rhombohedral cesium lead fluoride / LDA / hole eff. mass (directional harmonic avg.) 0.632 m₀
InB2Al4N7 [R3m] / r2SCAN-L / hole eff. mass (directional harmonic avg.) 0.779 m₀
Sn3Cd2S5 [R3m] / rev-vdW-DF2 / hole eff. mass (directional harmonic avg.) 0.632 m₀
C9H6FNO3Se [P-1], same cell size and shape as C9H6FNO3S / r2SCAN+D3(BJ)-ATM / hole eff. mass (directional harmonic avg.) 3.512 m₀
C11H24Cl6Ga2Te2 [P-1] / MVS / hole eff. mass (directional harmonic avg.) 7.492 m₀
Ba3Sb2P4 [C2/c] / r²SCAN / hole eff. mass (directional harmonic avg.) 0.456 m₀
C6H11NSe5 [P1], at 2 GPa / r2SCAN+D3(BJ) (remark: doubtful) / hole eff. mass (directional harmonic avg.) 2.646 m₀
C10CdMn2O10 [P-1] / TASK / hole eff. mass (directional harmonic avg.) 3.572 m₀
Ga5Al3Te3Se5 [P3m1], at 2 GPa / MVS / hole eff. mass (directional harmonic avg.) 0.476 m₀
K2ZrTiO6 [Cm], ε_[100] = +0.8%, uniaxial / r2SCAN+rVV10 (remark: doubtful) / hole eff. mass (directional harmonic avg.) 4.661 m₀
C6H10N4O [P-1] / rVV10 (remark: doubtful) / hole eff. mass (directional harmonic avg.) 4.839 m₀
Pb3Ti2O5F4 [I4/mmm] / r²SCAN / hole eff. mass (directional harmonic avg.) 1.566 m₀
C18H12N2O2 [C2] / HSE06+D3(BJ) (remark: doubtful) / hole eff. mass (directional harmonic avg.) 4.436 m₀
SrSn3Ti4O12 [Amm2] / PBEsol (remark: doubtful) / hole eff. mass (directional harmonic avg.) 0.743 m₀
Bi2WO6 [C2/m] / PBEsol / hole eff. mass (directional harmonic avg.) 1.942 m₀
Pb3Cd2S5 [I4/mmm], -0.75% biaxial strain in the (100) plane / r²SCAN / hole eff. mass (directional harmonic avg.) 0.261 m₀ / ΔE vs. the undeformed cell 0.949 meV/atom / average in-plane stress (tensile positive) -0.852 GPa